First-principles data

## α-quartz SiO2, interstitial germanium diffusion, path: the lowest for long-range travel along one line, charge +2
r²SCAN results
remark: not checked against measurements
migration barrier: 0.11 eV
migration volume (positive if pressure raises the barrier): -0.9 Å³
slope of the migration barrier with tensile biaxial strain in the (001) plane: 4 meV/%
slope of the migration barrier with tensile strain under uniaxial stress along [100] (minimum over orientations): -39 meV/%
slope of the migration barrier with tensile strain under uniaxial stress along [100] (maximum over orientations): 28 meV/%

## amorphous InGaZnO4, O atom (bonded to 1 In, 1 Ga and 1 Zn; 2.92 Å from the defect) at an O vacancy holding one H (charge -1; as H on metal; the missing O was bonded to 2 In and 1 Zn; nearest metals In at 1.9 Å, Zn at 2.2 Å, In at 2.2 Å, Ga at 3.3 Å and Ga at 3.6 Å)
r²SCAN results
remark: such values missed their lab check; a learned potential made the glass; it may ionize in a larger cell; metals trap two of the electrons, and in HSE06 such forms are almost never as stable as charge +1; includes a lasting rearrangement of the glass
quadrupole coupling C_Q of ¹⁷O: 5.46 MHz
field-gradient asymmetry η: 0.21

## inward hopping of H at the Ru (0001) facet, weakest-bound atom of a 10.5 atoms/nm² H adlayer (6 per supercell), from its preferred adsorption site to its preferred subsurface site in the top 2.15 Å, others still adsorbed
r2SCAN+rVV10 on rescaled rev-vdW-DF2 geometries results
remark: not checked against measurements; metastable, as a structure with another adatom moved lies lower; the saddle leads to a state with another adatom moved
overall barrier (without zero-point energy): 0.96 eV

## reaction 2 Ru(CO)5(g) + 3/2 Si2H6(g) → Ru2Si3(s) + 10 CO(g) + 9/2 H2(g)
ωB97M-V with measured sublimation enthalpies and rev-vdW-DF2's formation energy of the solid results
remark: this method missed its lab check
reaction enthalpy at 298 K: -0.93 eV

## bare monoclinic HfO2(-111), surface Hf atom (bonded to 6 O, and to N of the adsorbate; 0.9 Å below the adsorbate-free surface's top heavy atom) beside reacted SiH2(NHtBu)2 (split into C4H12NSi (on Hf and O) and C4H10N (on Hf)), coverage 0.76 per nm²
r2SCAN ΔSCF on r2SCAN+rVV10 geometries results
remark: its lab check passed, but had no case like this; other products may be lower; less sure for a transition metal in a compound
core-level Hf 4f7/2 binding-energy shift (relative to the substrate's own line): 0.27 eV
initial-state part of the Hf 4f7/2 shift (relative to the substrate's own line): 0.26 eV
final-state (screening) part of the Hf 4f7/2 shift (relative to the substrate's own line): 0.01 eV

## Zn at the Σ3 (111)[1-10] symmetric tilt grain boundary in bcc Mo, 1.45 at/nm² of solute
RPBE results
remark: the same calculation in r2SCAN missed its lab check
segregation energy from its most stable site in bulk Mo (negative if bound) (most stable site): -0.46 eV

## Pca2_1 ZrO2:(La,Ti) with 6.25% La and 3.12% Ti on the cation sublattice and 1.56% charge-compensating V_O on the O sublattice, no applied stress, random alloy modelled by one Zr29La2TiO63 SQS, single-domain, axis convention: 1 the longest axis, 3 parallel to P on the fluorite-referenced branch
GGA-PBEsol results
remark: not checked against measurements
elastic constant C44: 73 GPa
elastic constant C55: 65 GPa
elastic constant C66: 98 GPa

## Si(100)-(2×1) with the dangling bond of every dimer atom saturated by one H, Hf atom (in C9H17HfN2; bonded to 2 N and 5 C, and to Si of the surface) of the adsorbed product of the step Si-H* + HfCp(NMe2)3 → Si-Hf(C5H5)(NMe2)2* + HNMe2, 0.85 nm⁻² coverage
r2SCAN+rVV10 results
remark: the product may have lower forms
shortest bond length Hf-N: 2.01 Å
longest bond length Hf-N: 2.02 Å
shortest bond length Hf-C: 2.48 Å
longest bond length Hf-C: 2.54 Å
bond length Hf-Si (to the surface): 2.78 Å
height above the adsorbate-free surface's top heavy atom: 2.9 Å